DFT results

glassy InGaZnO4, Ga atom (bonded to 4 O; 3.52 Å from the defect) at an O vacancy holding two H (charge +2; as one H on metal and a hydroxyl; the missing O was bonded to 3 In and 1 Zn; nearest metals In at 1.8 Å, Zn at 2.0 Å, In at 2.4 Å, In at 2.6 Å and Ga at 3.5 Å) / r²SCAN (remark: not checked against measurements; a learned potential made the glass; includes a lasting rearrangement of the glass; without the cell's charged background, about 0.2 eV higher per unit of positive charge; with the core hole its sign may differ) / initial-state Ga 1s binding-energy shift (relative to its element's mean in the defect-free film): 0.04 eV / initial-state Ga 1s binding-energy shift (relative to the same atom without the defect): 0.10 eV